Formula  Space group  System  Functional  Remark  Result
LuOF  P21/c  -  r2SCAN+D4  -  frequency of the highest optical mode at Γ in the computed cell 642.2 cm-1
Sr2CdB2O6  C2/m  -  r2SCAN  -  frequency of the highest optical mode at Γ in the computed cell 1267 cm-1
ScIn3O6  Pmn21  -  PBEsol  -  frequency of the highest optical mode at Γ in the computed cell 607.8 cm-1
SbGa3Se4TeS  Cm  -  PET-MAD-S 1.6 (machine-learned potential)  -  frequency of the highest optical mode at Γ in the computed cell 325.6 cm-1
CuAu-ordered In0.5Ga0.5P  P-4m2  -  r2SCAN  -  frequency of the highest optical mode at Γ in the computed cell 350.0 cm-1; E_mix (ref. InP and GaP, both F-43m) 28.69 meV/atom
CrHfAs2  P-3m1  +1% biaxial strain in the (0001) plane  PET-OMat-S (machine-learned potential)  -  frequency of the highest optical mode at Γ in the computed cell 232.2 cm-1; energy relative to the unstrained structure 1.852 meV/atom; avg. in-plane stress (+ = tension) 1.321 GPa
Sb2Se2S  C2/m  -  PET-OMAD-S+D3(BJ) (machine-learned potential)  -  frequency of the highest optical mode at Γ in the computed cell 220.3 cm-1
ordered SrBr1.75Cl0.25  Pm  -  r2SCAN  -  frequency of the highest optical mode at Γ in the computed cell 177.3 cm-1; E_mix (ref. SrBr2 and SrCl2, both Pnma) 3.046 meV/atom
Sr2MoH2  Fmmm  -  HISS  doubtful  frequency of the highest optical mode at Γ in the computed cell 950.3 cm-1
CuInS2  C2/m  -  MACE-MPA-0+D3(BJ) (machine-learned potential)  -  frequency of the highest optical mode at Γ in the computed cell 440.0 cm-1
zircon-type ScVO4  I41/amd  -  r2SCAN  -  frequency of the highest optical mode at Γ in the computed cell 938.1 cm-1
BaSrAl3GaO8  P3  -  r2SCAN+D4  -  frequency of the highest optical mode at Γ in the computed cell 927.3 cm-1
NiCN2  P-6m2  at 8 GPa  PET-OMat-S (machine-learned potential)  -  frequency of the highest optical mode at Γ in the computed cell 1996 cm-1
Pb2Sb2O4IBr  Pm  -  SevenNet-0+D3(BJ) (machine-learned potential)  doubtful: it relaxed to a cell whose proportions differ from the given one's by over 8%  frequency of the highest optical mode at Γ in the computed cell 524.3 cm-1; E_mix (ref. PbSbO2I and PbSbO2Br, both P21/m) 3.549 meV/atom
TiSn3O8  Immm  -  HSE12s  -  frequency of the highest optical mode at Γ in the computed cell 814.4 cm-1; E_mix (ref. SnO2 and TiO2, both P42/mnm) 24.23 meV/atom
Bi2TeSe2  C2/m  -  r2SCAN+D3(BJ)  -  frequency of the highest optical mode at Γ in the computed cell 171.2 cm-1; E_mix (ref. Bi2Te3 and Bi2Se3, both R-3m) -6.542 meV/atom